Computed values

Q: What does r2SCAN give for hydrogen interstitial (H_i) in amorphous In-Ge oxide with In:Ge = 5:1 (charge -1, hydroxyl O bonded to In at 2.19, 2.21 and 2.24 Å, next O at 2.44 Å from H) (remark: a learned potential made the glass; this method's wavenumbers just missed their lab check)?
A: The O-H stretching mode frequency (harmonic) is 3657 cm^-1, the O-H bond length is 0.971 Å and the net Bader charge of H is 0.58 e.

Task: estimate the r2SCAN result for interstitial H in amorphous In-W oxide (In:W = 14:1) (charge +1, as a hydroxyl whose O is bonded to In at 2.18 Å, In at 2.38 Å, In at 2.40 Å, In at 2.63 Å, with the next O 1.97 Å from H) (remark: a learned potential made the glass; this method's wavenumbers just missed their lab check).
Answer: O-H stretching mode frequency (harmonic) 3569 cm^-1, O-H bond length 0.973 Å and net Bader charge of H 0.59 e

Task: estimate the r2SCAN result for hydrogen interstitial (H_i) in amorphous In-Ta oxide with In:Ta = 5:1 (charge +1, hydroxyl O bonded to In at 2.24, 2.30 and 2.31 Å, next O at 2.11 Å from H) (remark: a learned potential made the glass; this method's wavenumbers just missed their lab check).
Answer: O-H stretching mode frequency (harmonic) 3686 cm^-1, O-H bond length 0.968 Å and net Bader charge of H 0.57 e